- Zr(CH$_{3}$)Br$_{3}$ on aluminum-terminated D0₂₃-structured ZrAl$_{3}$(110): rev-vdW-DF2 longest C-H bond length within the adsorbate 1.12 Å, Zr-H bond length within the adsorbate 2.29 Å